Within r2SCAN, CrBiS2 in C2/m is found to have a N(E) within ~0.4 eV of EF of 0.131 states/eV per atom and a largest single-site spin moment (m_max) of 2.869 μ_B.
Within LDA, Ta₂Ni₃PdAu₂ in Ibam, orthorhombic (Ibam ordering, 25% unlike pairs) is found to have a N(E) within ~0.4 eV of EF of 0.719 states/eV per atom.
Within r2SCAN, Hf₃Ta₂SbN₆ in P3m1, trigonal is found to have a N(E) within ~0.4 eV of EF of 0.184 states/eV per atom.
Within LDA, ordered ReS₀.₅Te₀.₇₅Se₀.₇₅ in Pm, monoclinic is found to have a N(E) within ~0.4 eV of EF of 0.327 states/eV per atom.
Ni₂SiSe₄ in Fd3̄m, cubic was studied in MVS, where its N(E) within ~0.4 eV of EF equals 0.698 states/eV per atom.
CaRu₄Sb₁₂ in Im3̄, cubic was studied in r2SCAN (remark: doubtful: the average over energy may be far from the value at the Fermi level itself, and can even change the other way), where its N(E) within ~0.4 eV of EF equals 0.630 states/eV per atom.
Sc2HfZr2Co2 in P1 was studied in LDA, where its N(E) within ~0.4 eV of EF equals 1.167 states/eV per atom.
ordered In₂.₅Al₀.₅N₂P in P3m1, trigonal (-1% uniaxial deformation along [112̄0]) was studied in r2SCAN, where its N(E) within ~0.4 eV of EF equals 0.081 states/eV per atom, its strain energy per atom equals 0.580 meV atom⁻¹ and its uniaxial stress σ (positive in tension) equals -0.972 GPa.